Calculated properties

Calculations on HfLiKN₂ (P4̄m2, No. 115) with PBE yield a hole mass (harmonic mean over directions) of 1.125 m_e. With PBEsol, we obtain for Ga₃InAl₂As₆ (P31m, No. 157) a hole mass (harmonic mean over directions) of 0.112 m_e. Calculations on BN (P63/mmc) with rVV10 (remark: doubtful) yield a hole mass (harmonic mean over directions) of 0.968 m_e. Calculations on Cd3MnTe4 (Pmm2) (+4.5% biaxial strain in the (001) plane, other dimensions held) with r2SCAN+rVV10 yield a hole mass (harmonic mean over directions) of 0.278 m_e and a largest spin moment on one atom of 4.499 μB. Calculations on Sn₃S₄Se₂ (P3m1, No. 156) with PBE+D3(BJ) yield a hole mass (harmonic mean over directions) of 0.682 m_e and an energy relative to the P-3m1 order with 17% unlike pairs of 2.143 meV/atom. With PBE+D3(BJ), we obtain for TaVSe5 (Pm) (+1% biaxial strain in the (001) plane) (remark: doubtful: the gap is so narrow that the bands may be inverted) a hole mass (harmonic mean over directions) of 1.432 m_e. Calculations on CdInAlO4 (R3m) with PBE yield a hole mass (harmonic mean over directions) of 2.577 m_e. With r²SCAN, we obtain for Ti₂CaSrO₆ (P4/mmm, No. 123) (remark: doubtful) a hole mass (harmonic mean over directions) of 1.160 m_e. Calculations on Li2TaNbO6 (C2/m) (+2.4% uniaxial strain along [100]) with PBEsol (remark: doubtful) yield a hole mass (harmonic mean over directions) of 1.557 m_e. With mBJ, we obtain for InGa2Al3N6 (Cm) a hole mass (harmonic mean over directions) of 0.734 m_e. With PBE+D3(BJ), we obtain for rocksalt barium monoselenide (Fm3̄m, No. 225) a hole mass (harmonic mean over directions) of 0.464 m_e. Calculations on Al₃ScO₆ (Cm, No. 8) with r²SCAN yield a hole mass (harmonic mean over directions) of 2.230 m_e. With RPBE, we obtain for VNbO₅ (Cm, No. 8) (-3.6% equibiaxial strain in (001)) (remark: doubtful) a hole mass (harmonic mean over directions) of 2.001 m_e. With PBE, we obtain for Al₂Ga₃InN₆ (P4̄m2, No. 115) (remark: doubtful) a hole mass (harmonic mean over directions) of 0.498 m_e. With PBEsol, we obtain for Mg5Cd3S8 (P222) a hole mass (harmonic mean over directions) of 0.530 m_e and an energy relative to the P-4 order of 0.412 meV/atom. Calculations on Nb₂NaCsO₆ (P4/mmm, No. 123) with PBE (remark: doubtful) yield a hole mass (harmonic mean over directions) of 0.997 m_e.